* GePd2Si in Pmn2_1, (100) facet, 7.0 Å thick: r2SCAN meta-GGA (remark: doubtful: it includes the strain energy of another functional's geometry) surface energy per unit area 1.3 J/m²